Calculated properties

Mo4S2Te3Se3 (Pm) was studied in N12-SX, where its theoretical smallest direct gap equals 1.515 eV. Within rVV10, C10H14O4Pt (P-1) (at 1.5 GPa) is found to have a theoretical smallest direct gap of 2.284 eV. the calcium lead oxide Ca$_2$PbO$_4$ (I4/mmm) was studied in MGGAC, where its theoretical smallest direct gap equals 2.955 eV. monoclinic InNbO$_4$ ((001) biaxial strain, ε = +1%) was studied in DD-RSH-CAM, where its theoretical smallest direct gap equals 5.982 eV. the magnesium tin selenide Mg$_2$SnSe$_4$ (Fd$\bar{3}$m) was studied in r²SCAN (remark: doubtful: the gap is so narrow that the bands may be crossed or inverted), where its theoretical smallest direct gap equals 0.049 eV. the copper zinc tin sulfide Cu$_2$ZnSnS$_4$ (Ama2) was studied in HSE06, where its theoretical smallest direct gap equals 1.014 eV. MoWO6 (P4mm) (-2.4% uniaxial strain along [110]) was studied in LDA, where its theoretical smallest direct gap equals 0.222 eV. Within LDA, the lead cadmium selenide Pb$_3$Cd$_2$Se$_5$ (R$\bar{3}$m) is found to have a theoretical smallest direct gap of 0.509 eV. SeO2 (P212121) was studied in LDA, where its theoretical smallest direct gap equals 3.487 eV. Within r2SCAN0, Mg3Sn4GeO8 (Pm) (at 1.5 GPa) is found to have a theoretical smallest direct gap of 2.151 eV. Within r²SCAN, the calcium niobium vanadium oxide CaNbVO$_6$ (Cm) (+4.5% [010]/[100] shear strain) is found to have a theoretical smallest direct gap of 2.861 eV. Within WC, the cadmium scandium tin oxide CdSc$_2$SnO$_6$ (R3) (+1% [0001] uniaxial strain, lateral dimensions fixed) is found to have a theoretical smallest direct gap of 2.615 eV. the lanthanum tantalum oxide LaTaO$_4$ (Pbca) ((001) biaxial strain, ε = +2.4%) was studied in PBEsol, where its theoretical smallest direct gap equals 2.781 eV. Within SCAN+rVV10, Sr4ZnCdO6 (C2/m) (at 2 GPa) is found to have a theoretical smallest direct gap of 1.233 eV. Within rev-vdW-DF2, BiS$_2$Sb$_3$Se$_2$Te$_2$ (Pm) (uniaxially strained by -3.6% along [100]) is found to have a theoretical smallest direct gap of 0.192 eV. C$_2$Cl$_4$N$_3$P (Cmcm) ((010) biaxial strain, ε = +1.5%) was studied in r2SCAN+D4, where its theoretical smallest direct gap equals 4.008 eV.